When Bi on the Sb site (BiSb) in Hf3Sb (hafnium antimonide) [P1] (1 in 8) is calculated with N12, the N(E) within ~0.4 eV of EF is 0.726 states/eV per atom.

We ran DFT (PBEsol) on the (100) facet of Zr3Ta2C5 (zirconium tantalum carbide) [C2/m] (4.7 Å film) and found that its work function is 4.69 eV.

We ran DFT (PBEsol) on Sn on the Sb site (SnSb) in Ca6NiSb2 (calcium nickel antimonide) [P-62m] (1 in 12) and found that its N(E) within ~0.4 eV of EF is 0.619 states/eV per atom.

When Co6HfZr2Si6 [I4/mmm] is calculated with vdW-DF-cx (remark: doubtful: it includes the strain energy of another functional's geometry), the heat of formation is -0.82 eV per atom.

When InGa4NAs4 [Cm] is calculated with PET-OMAD-S (machine-learned potential), the θD^el is 317.4 K.

We ran r2SCAN meta-GGA on the (110) facet of RbAuC2 (rubidium gold carbide) [P4/mmm] (9.5 Å film) and found that its surface energy γ is 0.16 J m⁻².

When an atomically thin sheet of Hf3Se2 (hafnium selenide) [I4/mmm] (1 layer) is calculated with PET-OMat-S (machine-learned potential) (remark: doubtful: it includes the strain energy of another functional's geometry), the heat of formation is -0.89 eV per atom.

We ran DFT (PBEsol) on Sr substituting for Ba (site 2 of 2) in Ba2SiTe4 [P21/m] (1 in 8) and found that its substitution energy E_sub is 0.45 eV.

When the Mn-Ga-Al compound MnGaAl [Amm2] is calculated with DFT (PBEsol), the incompressibility is 113 GPa.

We ran HSE06 hybrid DFT on Ge on the As site (GeAs) (3-fold site) in Ga2B3N3As2 [Cm] (25% Ge) and found that its N(E) within ~0.4 eV of EF is 0.032 states/eV per atom.

We ran r²SCAN-L on As on the Ti site (AsTi) in 1T-titanium diselenide (1 in 9) and found that its N(E) within ~0.4 eV of EF is 0.271 states/eV per atom.

We ran r2SCAN meta-GGA on a neutral Nb vacancy (next to 6 Mo and 2 Rh) in Nb6Mo5Rh [C2/m] (24-atom cell, from the pure elements) and found that its defect formation enthalpy ΔHf is 4.33 eV.

When NiAuZn3 [P21/m] is calculated with PET-OMat-S (machine-learned potential), the wavenumber of the lowest-lying optical phonon at the Brillouin zone centre (negative if imaginary) is 53.39 cm-1.

We ran HSE06+D3(BJ) on Sb substituting for S (site 2 of 3) in Ta3MoS6Se2 [Imm2] (1 in 12) and found that its N(E) within ~0.4 eV of EF is 0.361 states/eV per atom.

We ran HSE06 hybrid DFT on the (11-20) facet of BaV2F6 (barium vanadium fluoride) [P-31m] (5.5 Å film) (remark: not the ground state) and found that its ionisation energy is 4.62 eV.

We ran PBE0 on a neutral Fe vacancy in Ba3TiFe2O9 [P-3m1] (30-atom cell) and found that its total magnetic moment per cell is 10 Bohr magnetons and its maximum atom-resolved spin moment is 2.620 Bohr magnetons.